Simulation summary

A15 Ti3Ir (#223) was studied in DFT-PBEsol, where its density of states N(E) averaged over approximately EF ± 0.4 eV equals 1.302 states/eV per atom. hafnium titanium antimonide (Hf3Ti2Sb3) (#193) was studied in rMS-RPBEl, where its density of states N(E) averaged over approximately EF ± 0.4 eV equals 0.818 states/eV per atom. PdPS (#198) was studied in DFT (LDA), where its density of states N(E) averaged over approximately EF ± 0.4 eV equals 0.456 states/eV per atom. A Hf_Cu (q = 0) center (13-fold site) in ordered Hf0.5Ti1.5Cu (#99) (24-atom host supercell) was studied in DFT-HSE06, where its density of states N(E) averaged over approximately EF ± 0.4 eV equals 0.625 states/eV per atom. A v_Al (q = 0) center (8-fold site) in Cr-Fe-Al compound CrFe5Al4 (#123) (40-atom host supercell) was studied in DFT-PBEsol, where its density of states N(E) averaged over approximately EF ± 0.4 eV equals 1.058 states/eV per atom, its spin polarization near the Fermi level equals -34.90 %, its M_tot per cell equals 9.077 Bohr magnetons and its largest atomic spin magnetic moment equals 1.447 Bohr magnetons. A Fe_V center in zirconium vanadium nitride (ZrVN2) (#141) (sublattice concentration 1/8) was studied in DFT-HSE06 (remark: not the ground state), where its density of states N(E) averaged over approximately EF ± 0.4 eV equals 0.215 states/eV per atom, its spin polarization near the Fermi level equals 26.17 %, its M_tot per cell equals 19.76 Bohr magnetons and its largest atomic spin magnetic moment equals 3.509 Bohr magnetons. An In_Nb center in hexagonal NbB2 (sublattice concentration 1/8) was studied in TPSS, where its density of states N(E) averaged over approximately EF ± 0.4 eV equals 0.359 states/eV per atom. Within HISS, a v_Ti (q = 0) center (site 5 of 5) in Ti-Ir compound Ti4Ir3 (#2) (28-atom host supercell) is found to have a density of states N(E) averaged over approximately EF ± 0.4 eV of 0.484 states/eV per atom. A Ge_C center (next to 2 Mo, 1 Ti and 3 Zr) in zirconium titanium molybdenum carbide (Zr2TiMoC4) (#2) (sublattice concentration 1/16) was studied in DFT-PBEsol (remark: doubtful: the cell may not be fully relaxed), where its density of states N(E) averaged over approximately EF ± 0.4 eV equals 0.366 states/eV per atom. Within DFT-PBEsol, a Rh_V center (site 1 of 3) in barium vanadium oxide (Ba5V5O14) (#164) (sublattice concentration 1/5) is found to have a density of states N(E) averaged over approximately EF ± 0.4 eV of 0.290 states/eV per atom, a spin polarization near the Fermi level of 61.91 %, a M_tot per cell of 5 Bohr magnetons and a largest atomic spin magnetic moment of 1.427 Bohr magnetons. Mn substituting for Sb in Y8Sb3Te4S (R-3m) (1 in 6) was studied in DFT-r2SCAN, where its density of states N(E) averaged over approximately EF ± 0.4 eV equals 0.461 states/eV per atom. Within DFT-r2SCAN, a Mn_Cu center in CuSbSe (#198) (with 25% manganese) is found to have a density of states N(E) averaged over approximately EF ± 0.4 eV of 0.401 states/eV per atom, a spin polarization near the Fermi level of -26.39 %, a M_tot per cell of 2.794 Bohr magnetons and a largest atomic spin magnetic moment of 3.574 Bohr magnetons. Within revTPSS, a Mo_i (q = 0) center in NbMo3S2Se6 (#156) (36-atom host supercell) is found to have a density of states N(E) averaged over approximately EF ± 0.4 eV of 0.262 states/eV per atom. Within WC, a neutral In vacancy (next to 1 Ag, 6 In and 5 Ni) in Ni5AgIn9 (P31m) (30-atom cell) is found to have a density of states N(E) averaged over approximately EF ± 0.4 eV of 0.370 states/eV per atom. A Se_As center in Al4N2PAs (#156) (sublattice concentration 1/4) was studied in DFT-r2SCAN, where its density of states N(E) averaged over approximately EF ± 0.4 eV equals 0.126 states/eV per atom. Within DFT-HSE06, hafnium nickel silicide (Hf2Ni2Si3) (#11) is found to have a density of states N(E) averaged over approximately EF ± 0.4 eV of 0.270 states/eV per atom. Within revTPSS, the Hf-Nb-Ir compound HfNb2Ir9 (#164) is found to have a density of states N(E) averaged over approximately EF ± 0.4 eV of 0.480 states/eV per atom. Within DFT (LDA), an Ag_Cu center in neptunium copper germanide (NpCu2Ge2) (#139) (sublattice concentration 1/10) is found to have a density of states N(E) averaged over approximately EF ± 0.4 eV of 1.571 states/eV per atom, a spin polarization near the Fermi level of 83.12 %, a M_tot per cell of 19.35 Bohr magnetons and a largest atomic spin magnetic moment of 3.528 Bohr magnetons. Within rev-vdW-DF2, ordered BaIn2Ge0.5Sn1.5 (#115) is found to have a density of states N(E) averaged over approximately EF ± 0.4 eV of 0.383 states/eV per atom. the Rh-In compound RhIn5 (#51) was studied in rMS-RPBEl, where its density of states N(E) averaged over approximately EF ± 0.4 eV equals 0.354 states/eV per atom. Within DFT-HSE06, a Ge_Sn center (site 1 of 2) in Ni-Ag-Cu-Sn compound Ni8AgCu4Sn3 (#47) (sublattice concentration 1/6) is found to have a density of states N(E) averaged over approximately EF ± 0.4 eV of 0.286 states/eV per atom. Within BEEF-vdW, a Cu_Ni center (next to 1 La, 4 Ni, 3 Sn and 3 Y) in La-Y-Ni-Sn compound LaYNi4Sn2 (#187) (sublattice concentration 1/16) is found to have a density of states N(E) averaged over approximately EF ± 0.4 eV of 0.695 states/eV per atom. the Fe-Co-Pd-Ni compound Fe4CoPdNi2 (#6) was studied in DFT-r2SCAN, where its density of states N(E) averaged over approximately EF ± 0.4 eV equals 0.594 states/eV per atom, its spin polarization near the Fermi level equals -55.25 % and its largest atomic spin magnetic moment equals 3.182 Bohr magnetons. Within DFT-r2SCAN, W substituting for Mo (next to 4 Mo and 4 Nb) in Nb7Mo5 (Cmmm) (1 in 10) is found to have a density of states N(E) averaged over approximately EF ± 0.4 eV of 0.818 states/eV per atom.